formula & case & functional & remark & result \\
\hline
CH3CH(CH3)CH3 adsorbed on Al-terminated γ-TiAl(110) precovered with 4.4 Al(CH3) per nm² & simulation cell of 1.37 nm² in the surface plane & RPBE//rev-vdW-DF2 & the same calculation in rev-vdW-DF2 missed its lab check on clean surfaces & adsorption energy (negative values indicate binding) 0.44 eV; ΔE_ads relative to the clean surface (positive = weaker adsorption) 0.29 eV \\
Hg-doped GaN (P63mc, 2.78% of Ga sites substituted, 1.2×10²¹ cm⁻³) & periodic neutral impurities, r2SCAN lattice of the undoped host, spin-orbit coupling neglected & TASK on r²SCAN geometries & not checked against measurements; its carriers are neither clearly free nor bound; the valence band edge is ill-defined & calculated average minority-spin in-gap impurity band energy relative to the VBM 0.22 eV; calculated bottom of the in-gap minority-spin impurity band, measured from the valence band maximum -0.02 eV; calculated highest energy of the dopant-induced gap band in the minority spin channel with respect to the VBM 0.46 eV; electron filling of the in-gap impurity band (minority spin) 50 %; fraction of the minority-spin in-gap impurity band localized on Hg 15 %; contribution of the atoms neighboring Hg to the minority-spin in-gap impurity band 42 % \\